Simulation summary

Fe₂Ru₉Au (P4/mmm) by PET-OMat-S (machine-learned potential) -> frequency of the lowest Γ-point optical mode (negative values denote imaginary frequencies) 88.42 cm^-1